Calculated properties

With DFT (r2SCAN), we obtain for Li2BiNbO6 (R3) a CBM effective mass of 0.70 m₀. With DFT-PBE, we obtain for HfZrGe2O8 (I-4) (+3% biaxial strain in the (001) plane) a CBM effective mass of 0.85 m₀. Calculations on AgCrS2 (R-3m) with DFT-PBEsol yield a CBM effective mass of 0.53 m₀. With AM05, we obtain for ScYLa₂O₆ (P3m1) a CBM effective mass of 1.59 m₀. With DFT-PBEsol, we obtain for phosphorus pentasulfide (Fdd2) a CBM effective mass of 0.62 m₀. Calculations on TiLi₄CO₆ (C2) (under biaxial strain of -3% in the (001) plane) with DFT (r2SCAN) (remark: doubtful) yield a CBM effective mass of 5.00 m₀. With DFT-PBEsol, we obtain for Ge2SnSiO8 (Pm) (+1% biaxial strain in the (001) plane) a CBM effective mass of 0.24 m₀. With DFT-PBE, we obtain for SrTiO3 (Imma) (-0.8% biaxial strain in the (001) plane) a CBM effective mass of 0.63 m₀. Experiment gives SrTiO3 (phase not stated) an electron mass of 4.9 m_e (5.3e+20 carriers per cm³, 4.2 K, density-of-states, all ellipsoids, n-type hydrogen-reduced, magnetic susceptibility). With DFT (r2SCAN), we obtain for ScRbO₂ (P6₃/mmc) (under biaxial strain of -4.5% in the (0001) plane, other dimensions fixed) a CBM effective mass of 0.59 m₀. Calculations on paraelectric lithium niobate (uniaxially strained by +3% along [11̄00]) with SCAN (remark: doubtful) yield a CBM effective mass of 0.63 m₀. Calculations on ordered K₀.₈Na₀.₂Cl (C2/m) (under biaxial strain of +2% in the (001) plane) with vdW-DF-cx yield a CBM effective mass of 0.46 m₀. Calculations on Al₂GeSiO₇ (Cm) (under biaxial strain of +1% in the (001) plane, other dimensions fixed) with DFT-PBE yield a CBM effective mass of 0.44 m₀. Calculations on HfZr3S8 (P-43m) with DFT (r2SCAN) yield a CBM effective mass of 0.46 m₀. Calculations on lutetium tantalate (P4̄m2) with DFT-PBEsol (remark: doubtful) yield a CBM effective mass of 0.64 m₀. With TPSS, we obtain for HgSO4 (F-43m) a CBM effective mass of 0.44 m₀. Calculations on MgZn4S4Se (R3m) (-0.75% biaxial strain in the (10-10) plane) with DFT-PBEsol yield a CBM effective mass of 0.17 m₀.